Computed values

orthorhombic CuGe₂N₃ (Cmc2₁), -2.4% isotropic strain within the (001) plane; PET-MAD-S 1.6 (machine-learned potential); volume: 11 Å³ per atom
W3MoGeSi7 (Cm), +2.4% biaxial strain in the (001) plane; r2SCAN; volume: 14 Å³ per atom
monoclinic GePS₃ (Pc); r2SCAN+rVV10; volume: 23 Å³ per atom
tetragonal Sr₂ZrMnO₆ (P4/mmm); CHGNet 0.3.0 (machine-learned potential); volume: 13 Å³ per atom
1T-HfSe₂, +1.6% isotropic strain within the (0001) plane; optB88-vdW; volume: 26 Å³ per atom
LaNdO3 (P3m1), +1.6% biaxial strain in the (0001) plane; SevenNet-l3i5 (machine-learned potential); volume: 16 Å³ per atom
trigonal ReWS₂Se₂ (P3m1); PBE+D3(BJ); volume: 18 Å³ per atom
monoclinic Ti₃VC₂N₂ (Cm), -1.2% isotropic strain within the (001) plane; GFN1-xTB (tight binding); volume: 9 Å³ per atom